Within hybrid DFT (HSE06), Cs3NaAu2As2 (Pm) is found to have a mean distance from Cs to its 15 nearest neighbours of 4.007 Å.